Calculated properties

formula & space group & system & functional & result \\
\hline
B19 VPt (001) & - & - & the study of adsorption in BEEF-vdW (on RPBE's structures) & standard deviation of the oxygen adsorption energy over the BEEF-vdW ensemble 0.34 eV \\
tetragonal Sc5Sb4Se (001) & I4/m & slab: large & the study of adsorption in BEEF-vdW (on RPBE's structures) & standard deviation of the oxygen adsorption energy over the BEEF-vdW ensemble 0.35 eV \\
tetragonal MgPd4Au4 (301) & I4/mmm & slab: large & the study of adsorption in BEEF-vdW (on RPBE's structures) & standard deviation of the oxygen adsorption energy over the BEEF-vdW ensemble 0.26 eV; standard deviation σ_BEEF of the binding energy of adsorbed OOH 0.33 eV; BEEF-vdW ensemble uncertainty in the adsorption energy difference between O and OOH 0.17 eV \\
hexagonal ScVB4 (0001) & P6/mmm & - & the study of adsorption in BEEF-vdW (on RPBE's structures) & standard deviation of the oxygen adsorption energy over the BEEF-vdW ensemble 0.30 eV \\
ThCo2Ge2 & I4/mmm & (103) surface & the study of adsorption in BEEF-vdW (on RPBE's structures) & standard deviation of the oxygen adsorption energy over the BEEF-vdW ensemble 0.40 eV \\
monoclinic Sc5HfC4 (100) & C2/m & - & the study of adsorption in BEEF-vdW (on RPBE's structures) & standard deviation of the oxygen adsorption energy over the BEEF-vdW ensemble 0.56 eV \\
monoclinic Ni5O4(AsO4)2 (010) & C2/m & - & the study of adsorption in BEEF-vdW (on RPBE's structures) & standard deviation of the oxygen adsorption energy over the BEEF-vdW ensemble 0.30 eV \\